1. gaseous Zn(NMe2)⁺, triplet, cation of: (dimethylamido)zinc: PBE0-D3(BJ)//ωB97X-D3(BJ) (remark: the singlet is spin-contaminated, so the true gap is probably about twice this) electronic energy of the singlet relative to the triplet 0.12 eV
2. Al₀.₇₅Sc₀.₂₅N (wurtzite), Ga content 16.7% of cation sites, (0001) film at +2% biaxial strain, one quasi-random Al28Sc12Ga8N48 cell: r2SCAN+rVV10 (remark: not checked against measurements) static permittivity perpendicular to c (at fixed strain) 9.70, static permittivity along c (at fixed strain) 13.28
3. a-Ta₂O₅ slab with 4.7 surface OH per nm², HfCl4 adsorbed on a full inhibitor layer of bis(dimethylamino)dimethylsilane (bound by SiMe2(NMe2)2 + H* → SiC4H12N* + C2H7N; 3.1 per nm²), 1.27 nm² cell: r2SCAN+rVV10 (remark: not checked against measurements; one patch of a glass that a learned potential made; the slab has a lower form) molecular adsorption energy (negative if bound) -0.44 eV
4. H abstraction from CH₃CH₂OH* to give CH₃CH₂O* and H* on Ru(0001) bearing 1.3 PhEt per nm², 1.59 nm² cell, PhEt: ethylbenzene: rev-vdW-DF2 (remark: this method missed its lab check on clean surfaces' barriers) activation barrier from the adsorbed reactant 0.69 eV, reverse activation barrier from the separately adsorbed products 1.36 eV
5. aqueous [VF2(H2O)4], octahedral, quartet: ωB97M-V/SMD//B3LYP-D4 with no outer waters HOMO energy -6.587 eV, LUMO energy (may be a diffuse state) 0.538 eV, continuum solvation energy -250.5 kJ/mol, dipole moment 16.13 D
6. MeCpH adsorbed on α-cristobalite SiO2(101) with 4.9 single silanols per nm², coverage 0.61 per nm², intact: HSE06-D3//r2SCAN+rVV10 (remark: the same calculation in r2SCAN+rVV10 missed its lab check) adsorption energy (negative if bound) -0.69 eV
7. SiH2Cl adsorbed on Rh(111): rev-vdW-DF2 (remark: this method missed its lab check; some starts fell apart, so it may be short-lived) formation energy (against SiH4(g), HCl(g) and H2(g)) -2.27 eV
8. clean W(110), reaction SiH2(NEt2)2 → SiH(NEt2)2* + H* (SiH2(NEt2)2 = bis(diethylamino)silane) at a full inhibitor layer of butanethiol (bound by BuSH → C4H9* + S* + ½ H2; 2.7 per nm²), 1.48 nm² cell: r2SCAN+rVV10 (remark: the inhibitors move aside, over an unknown barrier) reacting Si-H distance at the transition state 1.82 Å, reacting Si-W distance at the transition state 2.57 Å, reacting H-W distance at the transition state 1.79 Å
9. the Σ31 (7-32)[11-2] symmetric tilt grain boundary in bcc Nb: RPBE (remark: the same calculation in r2SCAN missed its lab check) grain boundary energy 1.011 J/m²
10. alpha-BeO, phosphorus-on-beryllium substitution, charge +3: r2SCAN + T-matrix (remark: not checked against measurements; the defect's scattering is probably a little low; a weak resonance can come from the cell's size) resonant phonon-scattering frequency 7.3 THz
11. InGaZnO₄ quenched into the amorphous state at 270 K ps⁻¹, O atom (bonded to 2 Ga and 1 Zn; to 1 In, 2 Ga and 1 Zn without the defect; 2.09 Å from the defect) at interstitial H (charge +1; as a hydroxyl; nearest metals Zn at 2.4 Å, Zn at 2.5 Å, Ga at 2.6 Å, In at 2.8 Å and Zn at 2.8 Å): LAK on r2SCAN geometries (remark: such values missed their lab check; a learned potential made the glass; includes a lasting rearrangement of the glass) quadrupole coupling C_Q of ¹⁷O 3.42 MHz
12. cubic Al₃Sc [Pm3̄m], freestanding 3.07 nm (111) film, 13 atomic layers: RPBE on rescaled r2SCAN geometries density of states at the Fermi level 0.345 states/(eV atom)
13. BuOH adsorbed on 4H-SiC(0001), with one OH on each top Si atom, coverage 1.02 per nm², intact: ωB97M-V//r2SCAN+rVV10 (remark: not checked against measurements; an idealized termination) adsorption energy (negative if bound) -0.66 eV
14. AbA/BaB/AcA/BaB/AbA-stacked 5-layer MoS₂, sites lettered from the bottom, anions in capitals: optB86b-vdW (remark: not checked against measurements) mean electrostatic potential at layer 2's atoms minus layer 1's (from the bottom) 7.8 mV, mean electrostatic potential at layer 3's atoms minus layer 2's (from the bottom) -56.1 mV, mean electrostatic potential at layer 4's atoms minus layer 3's (from the bottom) 56.1 mV, mean electrostatic potential at layer 5's atoms minus layer 4's (from the bottom) -7.8 mV
15. surface reaction CH₃C(CH)NCCHN_ads → CH₃C(CH)NC_ads + HCN_ads at the Co/Si-terminated (100) surface of CoSi: harmonic transition-state theory on RPBE//rev-vdW-DF2 log10 of the forward rate constant in s⁻¹ (200 °C) 2.7, log10 of the forward rate constant in s⁻¹ (300 °C) 4.6, log10 of the forward rate constant in s⁻¹ (400 °C) 6.0, log10 of the backward rate constant in s⁻¹ (300 °C, per site at unit coverages) 2.8
16. Mg_In near the a-Al₂O₃/a-In₃GaZn₂O₈ interface, 2.4 Å into the amorphous In3GaZn2O8 from interface 1: r2SCAN meta-GGA (remark: one site in one model; a metastable level in HSE06; the glass itself may hold the carrier; includes a wider rearrangement of the stack; the same calculation in HSE06 missed its lab check) transition level above valence band of amorphous In3GaZn2O8 (+1/0) 0.44 eV
17. cubic Ir [Fm3̄m], freestanding 1.73 nm (100) film, 9 atomic layers, 300 K, current along [011]: PBEsol + non-self-consistent spin-orbit coupling on rescaled r2SCAN geometries (remark: not checked against measurements) ballistic conductance per width 31.8 G₀/nm, ballistic conductance per cross-sectional area 1.43 ×10¹⁵ S/m², ratio to the bulk's ballistic conductance per area 0.735, ratio to the bulk's conductivity (at the same constant relaxation time) 0.593
18. an isolated pair of neutral S and K atoms, lowest electronic state found, relative to the separate atoms: scalar-relativistic r2SCAN (remark: not checked against measurements) interaction energy (0.15 Å apart) 10692.4 eV, interaction energy (0.2 Å apart) 6137.2 eV, interaction energy (0.25 Å apart) 3896.2 eV, interaction energy (0.3 Å apart) 2694.4 eV, interaction energy (0.35 Å apart) 1877.0 eV, interaction energy (0.4 Å apart) 1329.2 eV
19. m-HfO₂, tin-on-hafnium substitution, neutral, 1e20 defects/cm³, 300 K, relaxation-time approximation: HSE06 (partly with r2SCAN force constants) + T-matrix and Boltzmann transport (remark: the same calculation in r2SCAN missed its lab check; the host's anharmonic force constants fit less well than usual) phonon frequency (below which 50% of the heat is carried) 2.3 THz, phonon mean free path (below which 50% of the heat is carried) 39 nm
20. In-Ga-Zn oxide (amorphous, 1:3:6 metal atomic ratio), O atom (bonded to 2 Ga and 2 Zn at 1.85 to 2.28 Å), defect-free, quenched sample 1: HSE06 on r2SCAN geometries (remark: such values missed their lab check; a learned potential made the glass) quadrupole coupling C_Q of ¹⁷O 4.12 MHz
21. one Cl atom replacing one O atom in amorphous In-Ga oxide (In:Ga atomic ratio 3:1), at an O site originally bonded to Ga at 1.81 Å, Ga at 1.99 Å, In at 2.10 Å, Fermi level at the conduction band minimum, against ½Cl2 and ½O2: HSE06 hybrid DFT (remark: a learned potential made the glass; not checked against measurements; one site in one model) formation energy (charge +1) 2.21 eV
22. bare amorphous Al2O3, Hf atom (bonded to 4 Cl, and to 2 O of the surface) of intact adsorbed HfCl4, coverage 0.90 per nm²: PBEsol ΔSCF on r2SCAN+rVV10 geometries (remark: its lab check passed, but had no case like this; one small patch, and a learned potential made the glass; its calibration, in a metal, may not carry over; at best metastable, as a reacted form is lower; less sure for a transition metal in a compound) core-level Hf 4f7/2 binding energy (from the vacuum level of the adsorbate-free surface, calibrated to one measured line) 22.80 eV
23. 2H-MoTe₂ [P6₃/mmc], indium-on-molybdenum substitution: DD-RSH-CAM (remark: this charge state isn't settled) distance from the In atom to its nearest neighbour, Te (charge -2) 2.86 Å, displacement of the In atom from the lattice site (charge -2) 0.12 Å
24. two-atom system of uncharged O and Fe in free space, lowest electronic state found, classical scattering by the repulsive part of the potential, by centre-of-mass energy: scalar-relativistic MP2 (remark: not checked against measurements; far from CCSD(T), as second order isn't enough) momentum-transfer cross section (at 100 eV) 1.92 Å², momentum-transfer cross section (at 300 eV) 1.15 Å², momentum-transfer cross section (at 1000 eV) 0.585 Å², momentum-transfer cross section (at 3000 eV) 0.252 Å²
25. reaction WF₅(OH)(g) → WF₄(OH)(g) + F(g): PBE0-D3(BJ)//ωB97X-D3(BJ) (remark: not checked against measurements) bond dissociation energy at 0 K 4.71 eV
26. amorphous In-Ga mixed oxide with a molar In-to-Ga ratio of 1:2, Ga atom (bonded to 5 O at 1.87 to 2.10 Å), defect-free, quenched sample 1: r2SCAN meta-GGA (remark: such values missed their lab check; a learned potential made the glass) quadrupole coupling C_Q of ⁷¹Ga -23.1 MHz, field-gradient asymmetry η 0.15
27. regular network Al-O bond near the interface of a-InGaZn₄O₇ with an a-Al₂O₃ overlayer, 1.3 Å into the amorphous Al2O3 from interface 2, total charge 0, reaction: Al-O + H2 → Al-H + H-O: RPBE (remark: one path at one site in one model; more than one step, with one saddle converged; not checked against measurements) energy of the transition state relative to the neutral site alone and H2 in the gas 3.53 eV
28. gaseous Ir(NH3)⁻, triplet, in loosely held pieces, anion of: ammineiridium: ωB97X-D3(BJ) zero-point energy 0.956 eV, lowest harmonic wavenumber 66 cm-1, highest harmonic wavenumber 3587 cm-1
29. the reaction HMe-amd* → Me-amd* + H* on Ru/Si-terminated CsCl-type RuSi(110), HMe-amd: N,N'-dimethylacetamidine, Me-amd: N,N'-dimethylacetamidinate: r2SCAN+rVV10//rev-vdW-DF2 (remark: the same calculation in rev-vdW-DF2 missed its lab check) activation barrier from the adsorbed reactant 0.73 eV, energy of the transition state relative to the gas-phase reactant -0.74 eV
30. Ga in place of one Ni atom 0.3 Å below the Ni/Si-terminated NiSi(111) surface, axes b < a < c, Ga relaxes off the site: r2SCAN+rVV10 on rescaled rev-vdW-DF2 geometries (remark: the same calculation in rev-vdW-DF2 missed its lab check on pure metals) substitution energy (Ga taken from gaseous GaH3 minus 3/2 H2, Ni returned to ferromagnetic solid Ni) -0.73 eV, segregation energy (from the like site 4.0 Å deep, negative if this site is favored) -1.61 eV
31. AlN (wurtzite), Sc content 27.1% of cation sites, (0001) film at 0% biaxial strain, one quasi-random Al35Sc13N48 cell: r2SCAN meta-GGA (remark: the same calculation in r2SCAN+rVV10 missed its lab check) electromechanical coupling kt² 15.2 %
32. orthorhombic HfAu₃ [Pmmn], r2SCAN structure, axes a < c < b: LAK + Boltzmann transport with a constant mean free path (remark: not checked against measurements) transverse orbital magnetoresistance Δρ/ρ (averaged over three axes, with field times mean free path at 100 T nm) 1.8 %, transverse orbital magnetoresistance Δρ/ρ (averaged over three axes, with field times mean free path at 1000 T nm) 38 %, longitudinal orbital magnetoresistance Δρ/ρ (averaged over three axes, with field times mean free path at 100 T nm) 0.86 %, longitudinal orbital magnetoresistance Δρ/ρ (averaged over three axes, with field times mean free path at 1000 T nm) 15 %